compound & system & theory & remark & result \\
\hline
adsorbate-free CoSi2(111) cut to expose an intact Si-Co-Si sandwich layer & Si atom (bonded to O and 3 C) of intact adsorbed SiMe3(OH), areal coverage of 0.91 per square nanometer & r2SCAN ΔSCF on r2SCAN+rVV10 geometries & its lab check passed, but had no case like this & ΔBE_initial(Si 2p3/2) vs. substrate peak 0.39 eV \\
0.25 ML O(hcp)/Ru(0001)-(2×2) & Si atom (bonded to N and 3 C; one of 2 alike) of intact adsorbed SiMe3(NHSiMe3), areal coverage of 0.99 per square nanometer & r2SCAN ΔSCF on r2SCAN+rVV10 geometries & not checked against measurements & initial-state part of the Si 2p3/2 shift (relative to Si bonded to N and 3 C in gaseous SiMe3(NHSiMe3), after adding the adsorbate-free surface's work function) 1.28 eV \\